Task: estimate the r2SCAN result for a (1 1 0)-oriented surface of Fe₃Al (Fm-3m, cubic) (d_slab = 8.0 Å) (remark: doubtful: it includes the strain energy of another functional's geometry).
Answer: surface energy per unit area 2.15 J m⁻²